Simulation summary

* α-quartz SiO2 in P3221, C on Si's site next to Mg on Si's site, charge -2, atom: Mg with 4 O at 1.89 to 1.93 Å, part of the defect: r2SCAN ΔSCF (remark: such values missed their lab check, which had only other elements; the frozen core may make Mg's shifts 10 to 20% too large) Mg 2p binding energy minus that of magnesium substituting for silicon in charge state -2 0.51 eV, Mg 2p BE shift due to initial-state effects, relative to the Mg-on-Si defect at q = -2 0.47 eV, final-state contribution to the Mg 2p core-level shift relative to Mg on the Si site in charge state -2 0.04 eV
* amorphous mixed oxide of indium, gallium and zinc in the atomic proportions 1:3:6, Ga atom (neighbours O at 1.81, 1.84 and 1.90 Å; nearest metal Ga at 2.73 Å; 1.64 Å from the defect) with the most spin in its sphere at an O vacancy (charge +1; the missing O was bonded to 2 Ga and 1 Zn; nearest metals Ga at 1.6 Å, Ga at 1.8 Å, Zn at 2.5 Å, Ga at 3.4 Å and Zn at 3.5 Å): HSE06 on r2SCAN geometries (remark: not checked against measurements; a learned potential made the glass; this method's Ga and In couplings were 30 to 70% too small in two measured radicals; the isotropic part lacks core polarization; this form is never the stable one in HSE06) ⁶⁹Ga Fermi-contact hyperfine constant 977 MHz, ⁶⁹Ga principal HFCC (smallest in magnitude) 909 MHz, intermediate-magnitude principal value of the ⁶⁹Ga hyperfine tensor 912 MHz, ⁶⁹Ga hyperfine principal value (largest in magnitude) 1110 MHz
* S substituting for Si at the Σ3 (112)[1-10] symmetric tilt grain boundary in fluorite CoSi2, areal solute density 0.96 atoms/nm²: r2SCAN + Landauer transport (remark: this method missed its lab check on pure metals' clean boundaries; may not be converged) change in specific resistance relative to the clean grain boundary -0.26 fΩ m², resistance-area product 1.45 fΩ m², mean electron reflection probability 54.0 %, area-normalised Landauer conductance, G/A 0.3728 ×10¹⁵ S/m²
* amorphous ternary oxide containing indium and gallium in a mole ratio of 1 to 1, O atom (bonded to 1 In and 2 Ga; 2.78 Å from the defect) at an O vacancy holding two H (charge 0; as two H on metals; the missing O was bonded to 2 In and 1 Ga; nearest metals Ga at 1.9 Å, In at 2.1 Å, In at 2.2 Å, Ga at 3.6 Å and In at 3.7 Å): HSE06 on r2SCAN geometries (remark: such values missed their lab check; a learned potential made the glass) oxygen-17 quadrupolar coupling C_Q 5.34 MHz
* Si(100)-(2×1), with one Cl on each dimer atom, etch step (*Ge)2SiCl2 + HCl(g) → (*Ge)SiCl3 + *GeH (HCl breaking the Si-Ge back bond; once the site has reacted with 1 Cl2; Ge in place of two of the site's Si neighbours), 1.18 nm² cell: r2SCAN+rVV10 (remark: includes the strain of a crowded layer) zero-point vibrational energy correction to the barrier from the adsorbed state -0.07 eV, ZPE(TS) − ZPE(separated reactants) -0.05 eV, change in zero-point energy on adsorption, before reaction 0.02 eV, zero-point energy correction to the reaction energy, from separated reactants to product 0.06 eV
* the product complex of the gas-phase silylation Rh(hfac)(CO)2 + SiH4 → Rh(SiH3)(CO)2 + Hhfac, singlet; Hhfac: hexafluoroacetylacetone (enol), hfac: hexafluoroacetylacetonate: r2SCAN-D4//ωB97X-D3(BJ) (remark: not checked against measurements) enthalpy relative to the separated reactants at 298 K 30.7 kJ/mol
* antipolar orthorhombic (Pbca) HfO2 with Si on 6.25% of the cation sites, clamped to the polar phase's (111) plane at +2% biaxial strain, in its own lowest orientation, one quasi-random Hf30Si2O64 cell: r2SCAN+rVV10 (remark: not checked against measurements) smallest of the three pseudocubic lattice parameters 5.038 angstrom, pseudocubic lattice parameter bpc, with apc ≤ bpc ≤ cpc 5.075 angstrom, longest edge of the pseudocubic cell 5.236 angstrom
* bare Cu(111), reaction AlMe2(OiPr) → C5H12AlO* + H* (by C-H scission; AlMe2(OiPr) = isopropoxodimethylaluminium) at a full inhibitor layer of butanethiol (bound by BuSH → C4H9S* + ½ H2; 6.1 per nm²), less one molecule per cell,, 1.48 nm² cell: rev-vdW-DF2//r2SCAN+rVV10 (remark: not checked against measurements; the inhibitors move aside, over an unknown barrier) ΔE, separated reactants → adsorbed products 0.04 eV
* dissociative electron attachment to gas-phase RuCl(CO) yielding Ru(CO)⁻ + Cl: ωB97M-V//ωB97X-D3(BJ) (remark: not checked against measurements; unsure, as CCSD(T) disagrees; a ground state's spin is unsure) 0 K thermochemical threshold energy 2.66 eV
* interstitial O₂ in amorphous In-Zn-O (In:Zn = 2:1), at a site beside a void where it rests at charge 0 as a triplet O2 molecule, with O bonded to Zn at 2.33 Å, and O bonded to Zn at 2.35 Å, Fermi level at the conduction band minimum, against O2 gas: r2SCAN meta-GGA (remark: a learned potential made the glass; not checked against measurements, and a related check on crystals missed; without dispersion; one site in one model; includes a lasting rearrangement of the glass) charged-state formation energy (q = -1) 0.13 eV, charged-state formation energy (q = -2) -0.30 eV
* amorphous mixed oxide of indium, gallium and zinc in the atomic proportions 2:2:1, O atom (bonded to 2 In and 1 Ga; 3.89 Å from the defect) at interstitial H (charge +1; as a hydroxyl; nearest metals Ga at 2.3 Å, Ga at 2.4 Å, Ga at 2.6 Å, Zn at 2.7 Å and In at 2.7 Å): r2SCAN meta-GGA (remark: such values missed their lab check; a learned potential made the glass) oxygen-17 quadrupolar coupling C_Q 4.83 MHz, quadrupole asymmetry parameter η 0.43
* hydroxylated α-Al₂O₃(0001) (15.3 bridging OH/nm²), band of the antisymmetric deformation of CH3 bonded to N (mixed with the antisymmetric deformation of CH3 bonded to Si; 4 modes per cell) at the reacting site after the step O-H* + SiMe2(NMe2)2 → O-SiMe2(NMe2)* + HNMe2, 1.4 nm² surface cell: DFT (PBEsol) (remark: such values missed their lab check in r2SCAN+rVV10; the product may have lower forms) harmonic band position averaged over modes with intensities as weights 1426 cm-1
* bixbyite indium oxide in Ia3̄, #206, titanium on the indium site neighboring an oxygen self-interstitial, charge 0, spin 1/2, on the In site with 6 O at a mean 2.19 Å, about C1 symmetry, nucleus: In with 6 O at 2.12 to 2.20 Å, 3.76 Å from the atom with the most spin: HSE06 hybrid DFT (remark: this charge is never the stable one; the isotropic part lacks core polarization) smallest-magnitude principal value of the ¹¹⁵In hyperfine tensor -43.2 MHz, A(¹¹⁵In) principal value (second largest in magnitude) -48.9 MHz, largest-magnitude principal value of the ¹¹⁵In hyperfine tensor -49.4 MHz
* HfZrO₄ (HZO) in Pc, #7, Mgᵢ diffusion, an ordered alloy, path: the lowest for long-range travel along one line, charge +2: r2SCAN meta-GGA (remark: a rival form or path lies close; not checked against measurements) migration barrier at a hydrostatic volumetric strain of -1.5% 2.428 eV, migration barrier at a hydrostatic volumetric strain of +1.5% 2.497 eV, migration barrier Em (ε_biaxial = +2%, (001) plane) 2.574 eV, activation energy for migration with uniaxial stress along [100] giving -1% strain 2.461 eV, activation energy for migration with uniaxial stress along [100] giving +1% strain 2.471 eV
* zinc-blende GeSi, magnesium on the silicon site, ordered host, defect in charge state -2: DFT (PBEsol) on-site IFC of Mg (isotropic) 8.1 eV/Å²
* amorphous mixed oxide of indium, gallium and zinc in the atomic proportions 1:1:2, In atom (neighbours O at 2.12, 2.15, 2.17, 2.22, 2.39 and 2.54 Å; nearest metal Zn at 2.87 Å; 4.62 Å from the defect) at an O vacancy (charge +1; the missing O was bonded to 1 In and 2 Zn; nearest metals Zn at 2.0 Å, Zn at 2.3 Å, In at 2.3 Å, Ga at 3.3 Å and Ga at 3.5 Å): HSE06 on r2SCAN geometries (remark: a learned potential made the glass; it may ionize in a larger cell; this form is never the stable one in HSE06) s-channel spin population in the atom's projector augmented-wave sphere 0.007 electrons, α minus β p-electron population in the atom's PAW sphere 0.001 electrons, l = 2 spin population in the atom's PAW augmentation sphere 0.001 electrons
* the aqueous cleavage of the Si-N bond of Si(SiH3)(NH2)2-NHSiH3 (a cluster model of silicon-rich nitride) by water, 3 further explicit waters, in pure water, associative path: PBE0-D3(BJ)/SMD//B3LYP-D4 (remark: this method missed its lab check) ΔG of the reactant complex vs. separated reactants (25 °C) 7.8 kJ/mol, first transition-state free energy referenced to the reactants at infinite separation (silicon–oxygen bond formation, 25 °C) 67.4 kJ/mol, G_rel of the 1st intermediate (adduct, T = 25 °C, referenced to separated reactants) -10.2 kJ/mol, G(TS2) − G(separated reactants) for H transfer at 25 °C 26.0 kJ/mol, second-intermediate free energy referenced to the free reactants (adduct, 25 °C) 26.6 kJ/mol, relative Gibbs energy of intermediate 3 (adduct, 25 °C, separated reactants = 0) 8.3 kJ/mol
* decomposition of surface-bound SiC into carbon and Si adatoms on Rh(111): optB88-vdW//rev-vdW-DF2 (remark: not checked against measurements) ΔE_rxn (species adsorbed separately) -0.46 eV
* thermal ALD of TiSi2 on Si-terminated C54-TiSi2(111) from Ti(N(CH3)2)2Cl2, then Si2Cl6, then H2, doses: 10 Pa for 2 s then 100 Pa for 10 s then 100 Pa for 10 s, with 5 s purges: a mean-field microkinetic model on rev-vdW-DF2 (worse than guessing on published processes) (remark: this model missed its lab check; growth from the precursor alone may be false; the model has no sink for the precursor's carbon, so any that stays limits growth; saturation is unsure, as dense layers rebuild the surface; no growth of TiSi2, with solid C favoured; that may be false, as this functional puts deposition too far uphill) net per-cycle Si growth at 100 °C 0.00 atoms/nm², net per-cycle Ti growth at 100 °C 0.00 atoms/nm², net per-cycle Si growth at 200 °C 0.00 atoms/nm², net per-cycle Ti growth at 200 °C 0.00 atoms/nm²
* Mg-substituted IrAl(110) (one Al replaced in the terminating Al/Ir plane): RPBE on rescaled rev-vdW-DF2 geometries (remark: the same calculation in rev-vdW-DF2 missed its lab check on pure metals) substitution energy of Mg for Al relative to bulk Mg and bulk Al 0.60 eV, segregation energy ΔE_seg referenced to a like site 4.4 Å beneath the surface (negative values favour this site) -0.21 eV
* BAs (boron arsenide) in F4̄3m, #216, (111) ISF, in-plane biaxial strain of −2% (negative = compressive), periodic array with 47 Å spacing: HSE06 on r2SCAN geometries (remark: not checked against measurements; a shift away from the gap comes only from the repetition) calculated decrease in band gap 0.002 eV, ΔE_VBM (E_VBM minus that of the perfect crystal) 0.045 eV, conduction band minimum relative to that of the pristine bulk 0.043 eV
* B-substituted wurtzite AlN (6.25% cation-site substitution), σ = 0, single SQS configuration, Al₄₅B₃N₄₈: r2SCAN+rVV10 (remark: this method missed its lab check) ε∞ (E ⊥ c) 4.25, electronic dielectric constant along [0001] 4.44
* CFC(O)O(a) → CC(O)O(a) + F(a) on the Ru(0001) facet: rev-vdW-DF2 (remark: this method missed its lab check) forward barrier Ea,fwd, referenced to the adsorbed reactant 0.32 eV
* CH3C(CH)CH2 adsorbed on Al-terminated Al3Ta(110): RPBE//rev-vdW-DF2 (remark: the same calculation in rev-vdW-DF2 missed its lab check) ΔEf [CH₄(g)/H₂(g) reference] 4.87 eV